Computed values

We ran r2SCAN + Boltzmann transport with a constant mean free path on hexagonal InLaNi [P-62m] (geometry optimized at the r²SCAN level) (remark: this method missed its lab check; so anisotropic that a polycrystal's value can lie far from the mean) and found that its ordinary low-field Hall coefficient R_H for B ∥ a at 295 K (negative for electrons) is 1.42 ×10⁻¹⁰ m³/C, its ordinary weak-field Hall coefficient at 295 K with the field along the c axis (negative for electron-like carriers) is 6.36 ×10⁻¹⁰ m³/C and its directionally averaged low-field Hall coefficient R_0 at T = 295 K is 3.07 ×10⁻¹⁰ m³/C. When WC-type niobium(III) nitride (geometry optimized at the r²SCAN level) is calculated with PBEsol + Boltzmann transport with a constant relaxation time (remark: the same calculation in r2SCAN missed its lab check on Hall coefficients for a constant mean free path), the ordinary low-field Hall coefficient R_H for B ∥ a at 295 K (negative for electrons) is 57.2 ×10⁻¹⁰ m³/C, the ordinary weak-field Hall coefficient at 295 K with the field along the c axis (negative for electron-like carriers) is 29.7 ×10⁻¹⁰ m³/C and the directionally averaged low-field Hall coefficient R_0 at T = 295 K is 48.0 ×10⁻¹⁰ m³/C. We ran PBEsol + Boltzmann transport with a constant relaxation time on tetragonal AsLaNiO [P4/nmm] (geometry optimized at the r²SCAN level) (remark: the same calculation in r2SCAN missed its lab check on Hall coefficients for a constant mean free path; the mean Hall coefficient's sign depends on the scattering that is assumed; so anisotropic that a polycrystal's value can lie far from the mean; numerically unsure, as it hardly conducts in one direction) and found that its ordinary low-field Hall coefficient R_H for B ∥ a at 295 K (negative for electrons) is -3.07 ×10⁻¹⁰ m³/C, its ordinary weak-field Hall coefficient at 295 K with the field along the c axis (negative for electron-like carriers) is -1.10 ×10⁻¹⁰ m³/C and its directionally averaged low-field Hall coefficient R_0 at T = 295 K is -2.41 ×10⁻¹⁰ m³/C. When fluorite-type cobalt disilicide is calculated with r2SCAN + Boltzmann transport with electron-phonon scattering (remark: this method missed its lab check on Hall coefficients for a constant mean free path), the initial slope dρ_H/dB of the ordinary Hall resistivity at 295 K (negative if electron-like) is 2.19 ×10⁻¹⁰ m³/C and the 295 K carrier Hall mobility (phonon scattering only) is 25 cm²/Vs. We ran r2SCAN + Boltzmann transport with a constant mean free path on hexagonal AuCd₃ [P6₃cm] (geometry optimized at the r²SCAN level) (remark: this method missed its lab check; the bands' parts of the mean Hall coefficient nearly cancel, so unequal scattering could change even its sign) and found that its ordinary low-field Hall coefficient R_H for B ∥ a at 295 K (negative for electrons) is 3.09 ×10⁻¹⁰ m³/C, its ordinary weak-field Hall coefficient at 295 K with the field along the c axis (negative for electron-like carriers) is -2.07 ×10⁻¹⁰ m³/C and its directionally averaged low-field Hall coefficient R_0 at T = 295 K is 1.37 ×10⁻¹⁰ m³/C. When rhombohedral Li₈Pb₃ [R-3m] (geometry optimized at the r²SCAN level) is calculated with r2SCAN + Boltzmann transport with a constant mean free path (remark: this method missed its lab check; the bands' parts of the mean Hall coefficient nearly cancel, so unequal scattering could change even its sign; so anisotropic that a polycrystal's value can lie far from the mean), the ordinary low-field Hall coefficient R_H for B ∥ a at 295 K (negative for electrons) is 0.016 ×10⁻¹⁰ m³/C, the ordinary weak-field Hall coefficient at 295 K with the field along the c axis (negative for electron-like carriers) is 3.74 ×10⁻¹⁰ m³/C and the directionally averaged low-field Hall coefficient R_0 at T = 295 K is 1.26 ×10⁻¹⁰ m³/C. We ran HSE06 + Boltzmann transport with a constant relaxation time on tetragonal Al₃CuLa [I4mm] (geometry optimized at the r²SCAN level) (remark: the same calculation in r2SCAN missed its lab check on Hall coefficients for a constant mean free path) and found that its ordinary low-field Hall coefficient R_H for B ∥ a at 295 K (negative for electrons) is 1.96 ×10⁻¹⁰ m³/C, its ordinary weak-field Hall coefficient at 295 K with the field along the c axis (negative for electron-like carriers) is 0.508 ×10⁻¹⁰ m³/C and its directionally averaged low-field Hall coefficient R_0 at T = 295 K is 1.47 ×10⁻¹⁰ m³/C. When tetragonal Ag₂Lu [I4/mmm] is calculated with PBEsol + Boltzmann transport with electron-phonon scattering (remark: the same calculation in r2SCAN missed its lab check on Hall coefficients for a constant mean free path), the ordinary low-field Hall coefficient R_H for B ∥ a at 295 K (negative for electrons) is -3.13 ×10⁻¹⁰ m³/C, the ordinary weak-field Hall coefficient at 295 K with the field along the c axis (negative for electron-like carriers) is 1.05 ×10⁻¹⁰ m³/C, the directionally averaged low-field Hall coefficient R_0 at T = 295 K is -1.74 ×10⁻¹⁰ m³/C and the phonon-limited Hall mobility at 295 K from direction-averaged transport coefficients is 24 cm²/Vs.